DFT results

r²SCAN+rVV10 predicts that the reaction O-Co(EtCp)* + H2O → O-Co(OH)* + EtCpH (co-reactant's ligand exchange; following O-H* + Co(EtCp)2 → O-Co(EtCp)* + EtCpH; the grafted Co is bonded to one O and one OH of the surface) on hydroxylated α-cristobalite SiO₂(101) with 4.9 single silanols per nm² (1.63 nm² supercell) (remark: not checked against measurements; its electronic state is in doubt) has an adsorption energy before reaction, E(adsorbed) − E(separated) of -0.82 eV. rev-vdW-DF2//r²SCAN+rVV10 gives the etch step (*Ge)(*GeH)2Ge• + CH3F(g) → (*Ge)(*GeH)2GeF + CH3(g) (the dangling bond taking F from CH3F) on Ge(110) with a monolayer of H (one on each outermost Ge atom) (cell area 1.36 nm²) (remark: not checked against measurements) an E_ads = E(surface + reactant) − E(surface) − E(reactant) of -0.17 eV, a ΔE (separated reactants → separated products) of 0.18 eV, a final-state energy relative to the separated reactants (products still adsorbed) of 0.04 eV and a desorption energy E_des of the volatile product of 0.14 eV. r²SCAN+rVV10 gives the etch step (*Si)2(*SiF)GeF + HF(g) → (*Si)2GeF2 + *SiHF (HF breaking the Ge-Si dimer bond; Ge in place of the reacting Si atom) on Si(100)-(2×1):F with one F on each dimer atom (1.18 nm² supercell) (remark: not checked against measurements) an E_ads of the reactant prior to reaction (more negative = stronger binding) of -0.58 eV. RPBE//r²SCAN+rVV10 gives the etch step (*N)2(*NH)SiH + H2O(g) → (*N)2SiH(OH)···*NH2 (H2O adding across the Si-N back bond (to *NH)) on β-Si3N4(0001) with 6.0 Si-H and 6.0 NH per nm² (1.50 nm² cell) (remark: not checked against measurements) an E_ads = E(surface + reactant) − E(surface) − E(reactant) of 0.04 eV and a ΔE_rxn from isolated reactants to product of 1.02 eV.